First-principles data

cadmium germanium nitride (space group I-42d) / r²SCAN+rVV10 / shear modulus 73 GPa / Young's modulus 191 GPa
Li2Ni5MnO8 (space group Immm) / r²SCAN+U / shear modulus 95 GPa / Young's modulus 241 GPa
Ca3Fe2B4C4As2 (space group C2) / r²SCAN / shear modulus 71 GPa / Young's modulus 176 GPa
Mg8CuAs6 (space group P31m) / r²SCAN / shear modulus 22 GPa / Young's modulus 58 GPa
S4O12 (space group P-42_1c) / r²SCAN+D4 / shear modulus 6 GPa / Young's modulus 16 GPa
CoMoF5 (space group I-4) / r²SCAN+U / shear modulus 16 GPa / Young's modulus 42 GPa
Zn2FeTa2O8 (space group C2/c) / r²SCAN+U+rVV10 / shear modulus 52 GPa / Young's modulus 139 GPa
Mg5VO6 (space group P4/mmm) / r²SCAN / shear modulus 130 GPa / Young's modulus 311 GPa
CsBiMnCl6 (space group P312) / r²SCAN+U+rVV10 / shear modulus 5 GPa / Young's modulus 14 GPa
cubic perovskite thallium manganese chloride (space group Pm-3m) / r²SCAN+U+rVV10 / shear modulus 20 GPa / Young's modulus 53 GPa
LiV5O7F (space group R3m) / r²SCAN+U / shear modulus 60 GPa / Young's modulus 158 GPa
Ti5Cu8Ga3 (space group Pm-3m) / r²SCAN / shear modulus 45 GPa / Young's modulus 121 GPa
TcSi2 (space group I4/mmm) / r²SCAN / shear modulus 125 GPa / Young's modulus 316 GPa
Th8PaNi18Ir27 (space group P6/mmm) / r²SCAN / shear modulus 99 GPa / Young's modulus 261 GPa
tungsten dioxide (space group Pmna) / r²SCAN+U / shear modulus 76 GPa / Young's modulus 196 GPa
TaCoRu2 (space group P4/mmm) / r²SCAN / shear modulus 102 GPa / Young's modulus 269 GPa